Calculated properties

Crystal & Space group & System & Functional & Result \\
\hline
ordered In0.5Al0.25Ga0.25Sb0.75As0.25 & #38 & - & PET-OMat-S+D3(BJ) (machine-learned potential) & bulk modulus 50 GPa \\
trigonal Nb$_2$SSe$_2$Te & No. 156 & lattice parameters set to Mo$_2$SSe$_2$Te values & DFT-PBEsol & density of states within about 0.2 eV of the Fermi level 1.144 states/eV per atom \\